When Ta3WC4 in C2/m (-1.5% isotropic strain within the (001) plane) is calculated with GGA-PBE, the calculated band gap is 0.00 eV.